{"formula": "CaBiO2I(110) slab", "sg": "Cmcm", "case": "5.2 Å thin film", "xc": "HSE12", "ionization energy [eV]": 6.04}
{"formula": "IrAl3", "sg": "P42/mnm", "case": "Pt substituting for Ir, 1 in 8", "xc": "vdW-DF2", "substitution energy [eV]": 0.62}
{"formula": "β-MgMoO4", "case": "manganese substituting for molybdenum (site 2 of 2), 1 of 4 replaced", "xc": "LAK", "net spin moment of the cell [μB]": 1, "largest spin moment on one atom [μB]": 0.921}
{"formula": "Ti2CoIn", "sg": "C2/m", "xc": "GGA-PBEsol", "volume [Å³/atom]": 16.3}
{"formula": "SnPt2O6", "case": "isolated sheet", "xc": "r²SCAN", "electron affinity [eV]": 5.18}
{"formula": "WSTe(001) slab", "sg": "F-43m", "case": "10.2 Å thin film", "xc": "r²SCAN", "density of states within about 0.2 eV of the Fermi level [states/eV per atom]": 0.550}
{"formula": "ordered In0.5Al0.5P0.375As0.625", "sg": "Cm", "xc": "HSE", "lattice constant a [Å]": 13.60, "lattice constant b [Å]": 4.100, "lattice constant c [Å]": 14.26}
{"formula": "SrCeN2", "sg": "R-3m", "xc": "HSE", "theoretical band gap [eV]": 2.12}